According to PBEsol, Rb2SSe2 [Cmc21] has a calculated VBM–CBM gap of 0.80 eV.
At the HSE06 level, TaRuCu2(100) surface [#139] (thickness t = 9.1 Å) shows a workfunction of 4.42 eV.
According to PBEsol, RuRh2Ga3 [#164] has an electronic DOS in a window of about ±0.4 eV centered on the Fermi energy of 0.249 states/eV per atom, a Voigt–Reuss–Hill shear modulus of 97.80 GPa, an isotropic Young's modulus in the Voigt–Reuss–Hill (VRH) scheme of 255.5 GPa, a C11 of 350.4 GPa, a C12 of 154.9 GPa and a C13 of 154.9 GPa.
According to TM, Sb substituting for Bi in NiPtBi2O8 [P2/m] (1 in 4) has an electronic DOS in a window of about ±0.4 eV centered on the Fermi energy of 0.189 states/eV per atom, a spin polarization around the Fermi energy of -2.08 %, a net spin magnetization integrated over the cell of 3.778 μB and a highest spin magnetic moment among all atomic sites of 1.514 μB.
At the r2SCAN level, Sc4Rh2CoPd(10-10) surface [#166] (thickness t = 5.2 Å) shows an electronic DOS in a window of about ±0.2 eV centered on the Fermi energy of 0.679 states/eV per atom.
According to r2SCAN+SOC, the (10-10) surface of Y2HfN3 [P-3m1] (8.6 Å film) has an electronic DOS in a window of about ±0.2 eV centered on the Fermi energy of 0.296 states/eV per atom.
At the LDA level, Hf2CuGa [Fm-3m] shows an electronic DOS in a window of about ±0.2 eV centered on the Fermi energy of 0.345 states/eV per atom and a ⟨v_F⟩ of 3.272 10⁵ m/s.
According to vdW-DF3-opt1, kononovite (NaMgSO4F) has a calculated largest energy gap near the Fermi level of 5.812 eV and a calculated HOMO-LUMO gap of 5.812 eV.
At the r2SCAN+rVV10+SOC level, the Ga_Al defect in H6AlO4I [#15] (substituted fraction x = 1/4) shows a calculated largest energy gap near the Fermi level of 4.498 eV and a calculated HOMO-LUMO gap of 4.498 eV.
According to r2SCAN, the B_C defect (site 3 of 7) in SiC [#8] (doped with 14.3% boron) has a cell parameter a of 22.62 Å, a lattice constant b of 3.046 Å, a lattice constant c of 4.476 Å, an average distance from the impurity site to the 4 nearest atoms of 1.774 Å and a ΔV_atom/V_atom of 2.321 %.
At the rev-vdW-DF2 level, a neutral Sr-on-Mg antisite in SrMg2Rh2 [P4/mbm] (30-atom cell, from the pure elements) (remark: doubtful: it includes the strain energy of another functional's geometry) shows a formation enthalpy of 1.25 eV.
According to PBEsol, the Pb_Y defect in CaY2O4 [#227] (substituted fraction x = 1/16) has a net spin magnetization integrated over the cell of 1 μB and a highest spin magnetic moment among all atomic sites of 0.188 μB.
According to PBEsol, the (110) surface of Ru2CoCuAl2 [P4/mmm] (8.2 Å film) has an electronic DOS in a window of about ±0.2 eV centered on the Fermi energy of 1.030 states/eV per atom.
According to rev-vdW-DF2, the neutral Al_Ti defect in alpha2-Ti3Al (24-atom host supercell, Al-rich regime) (remark: doubtful: it includes the strain energy of another functional's geometry) has a formation enthalpy of -0.55 eV.
At the PBEsol level, a neutral Hf-on-Zr antisite in Hf2ZrSiC4 [P3m1] (32-atom cell, from the pure elements) shows a formation enthalpy of -0.14 eV.
At the HSE06 level, the Au_Pt defect (4-fold site) in Sr2RuPt3Ge4 [#115] (substituted fraction x = 1/9) shows a substitution energy E_sub of 1.53 eV.
At the r2SCAN level, Ag2HgSeI2 [#36] shows an enthalpy of formation of -0.38 eV/atom.
According to r2SCAN, KCuTe(11-20) surface [#194] (thickness t = 4.4 Å) has an ionisation energy of 4.06 eV.
At the HSE06 level, the (001) surface of Au5Ag2 [C2/c] (7.5 Å film) shows an electronic DOS in a window of about ±0.2 eV centered on the Fermi energy of 0.250 states/eV per atom.
At the HSE12s level, PdTeSe(010) surface [#11] (thickness t = 5.9 Å) shows a calculated VBM–CBM gap of 0.00 eV.
At the DD-r2SCANH level, the As_Bi defect in tetragonal zircon BiVO4 [#141] (substituted fraction x = 1/6) shows a calculated largest energy gap near the Fermi level of 4.124 eV and a calculated HOMO-LUMO gap of 4.124 eV.
According to r2SCAN, the (100) surface of Cs2GeCl5Br [I4mm] (3.7 Å film) has a calculated VBM–CBM gap of 2.72 eV.
According to r2SCAN, Ni2VPO7 [Cm] has a cell parameter a of 6.269 Å, a lattice constant b of 8.335 Å and a lattice constant c of 4.720 Å.
According to SCAN+rVV10, the Au_Ag defect in Ni3AgCu2Sn2 [#115] (substituted fraction x = 1/4) (remark: doubtful: it includes the strain energy of another functional's geometry) has a substitution energy E_sub of -0.45 eV.